Calculated properties

r2SCAN+U run on jacobsite (MnFe2O4) finished: frequency of the softest optical mode at the Brillouin-zone center = 128 cm⁻¹
r2SCAN run on Ti5Ga2C3 in R-3m finished: volume per atom = 12.9 Å3/atom
r2SCAN run on CuInSiTe4 in I-4, (110) surface finished: γ_surf = 0.39 J m-2
r2SCANh run on Zr3TiO8 in P1 finished: magnetization M = 0.00 μ_B/atom
evGW0 from r2SCAN run on PbSb2O6-type SrSb2O6 finished: smallest direct gap from eigenvalue self-consistent GW0 = 6.32 eV
PBEsol run on La3Mg2Ga9 in Immm finished: formation energy = -0.55 eV per atom
HSE06 run on manganocolumbite (MnNb2O6) finished: phonon mean free path at which the normalized cumulative κ_L reaches 0.5 (BTE with HSE06, T = 300 K) = 23.1 nm, relative weight of the four-phonon channel in the scattering of phonons that carry heat, from HSE06-based Boltzmann transport at 300 K = 4.0 %
HSEsol run on Hg3ZnSe4 in P-43m finished: calculated energy band gap = 0.33 eV